## Cu2PbSTeSe [P21, no. 4]
PBEsol results
remark: without LO-TO splitting
maximum zone-center phonon frequency (no LO-TO splitting): 326 cm^-1

## RhNi2Zn3 [P4/mmm, no. 123]
PBEsol results
lowest ω_opt(Γ) (< 0 if imaginary): 119.4 cm^-1
phonon contribution to the basal-plane electrical resistivity at 300 K: 5.888 micro-ohm cm
c-axis electron-phonon resistivity at 300 K: 8.159 micro-ohm cm
electron-phonon mass enhancement parameter λ: 0.123
electron mean free path (EMFP) at 300 K: 22.52 nm

## Ag4SnIn [P4/mmm, no. 123]
HSE06 results
calculated band-gap energy: 0.00 eV

## RbPdO6Br [P312, no. 149]
SevenNet-0+D3(BJ) (machine-learned potential) results
Voigt–Reuss–Hill shear modulus: 21.42 GPa
VRH Young's modulus: 56.28 GPa
elastic modulus C11: 125.4 GPa
elastic modulus C12: 68.55 GPa
elastic modulus C13: 21.43 GPa
elastic modulus C33: 50.62 GPa